Calculated properties

We ran DFT (r2SCAN) on YInPt$_2$O$_7$ (#74) and found that its aggregate shear-wave velocity V$_S$ is 3.366 km s⁻¹ and its elastic Debye temperature θ$_D$ is 492.8 K.